DFT results

Compound, Space group, Case, Method, E − E(diamond structure) [meV/atom]
lonsdaleite (C), "P6_3/mmc, no. 194", relaxed from the hexagonal diamond structure, DFT-LDA, 25.14
4H-Ge, P63/mmc, started as P63/mmc, r2SCAN-L, 11.50